In2S3 (space group R-3m); optB86b-vdW; formation energy per atom -0.67 eV atom⁻¹; vs experimental value: In2S3 (SOL-A): formation enthalpy -85 kcal/mol (298 K)
ordered Ta0.5Nb0.5W (space group Imm2); DFT (r2SCAN); formation energy per atom -0.08 eV atom⁻¹
NbVN2 (space group Imm2); hybrid DFT (HSE06) (remark: doubtful: it includes the strain energy of another functional's geometry); formation energy per atom -1.26 eV atom⁻¹
Sr2YAgSe4 (space group P2/m); r2SCAN+SOC; formation energy per atom -1.84 eV atom⁻¹
Li2CdCl2Br2 (space group Cmmm); DFT (r2SCAN); formation energy per atom -1.65 eV atom⁻¹
AlSiS (space group R-3m); r2SCAN+rVV10; formation energy per atom -0.71 eV atom⁻¹
ordered Ga0.4Al0.2In0.4Sb (space group R3m); r2SCAN+SOC; formation energy per atom -0.22 eV atom⁻¹
NbW2S4 (space group C2/m); optB88-vdW (remark: doubtful: it includes the strain energy of another functional's geometry); formation energy per atom -0.78 eV atom⁻¹
NbPO5 (space group P4/nmm); SevenNet-0 (machine-learned potential); formation energy per atom -2.46 eV atom⁻¹
TaOCl2Br (space group C2/m); r2SCAN+D3(BJ); formation energy per atom -1.98 eV atom⁻¹
CsAgAlF6 (space group C2); DFT (r2SCAN); formation energy per atom -2.79 eV atom⁻¹
VIr3 (space group Pm-3m); RPA@r2SCAN; formation energy per atom -0.53 eV atom⁻¹